Computed values

crystal & symmetry & system & method & remark & total spin moment per cell [μ_B] & highest spin magnetic moment among all atomic sites [μ_B] \\
\hline
trigonal BaSbAsO₆ & P312 & point defect Hᵢ×, 27-atom cell & SCAN+rVV10 & - & 1 & 0.253 \\
orthorhombic ferrous sulfate (FeSO₄) & Pmn2₁ & point defect Vac_O× (site 2 of 3), 24-atom cell & LDA+U & not the ground state & 16 & 3.805 \\
Ba3Mg2Cu2Sb4 & P-3m1 & neutral Ba vacancy (9-fold site), 44-atom cell & PBEsol+U & doubtful & 0.443 & 0.017 \\
titanite-type CaGe2O5 & C2/c & Mg substituting for Ge (4-fold site), 12.5% Mg & r2SCAN+D3(BJ)-ATM & - & 2 & 0.504 \\
orthorhombic KNaAu₂Se₂ & Amm2 & point defect Se_Au×, 24-atom cell & HSE06 & doubtful & 0.250 & 0.070 \\
orthorhombic Rb₂AsP₂ & Fmmm & point defect Sn_As, 1 in 6 & r2SCAN & doubtful: the moment doesn't fit the electron count, so bands are partly filled on this k-mesh & 0.704 & 0.098 \\
scheelite-type yttrium orthovanadate & I4₁/a & point defect Co_V, 1 in 4 & r2SCAN-L & - & 4 & 2.246 \\
trigonal K₂PbSnAs₂ & P3m1 & point defect As_Sn×, 24-atom cell & HSE06 & doubtful: the k-mesh, or the interpolation on it, may be too coarse & 0.500 & 0.070 \\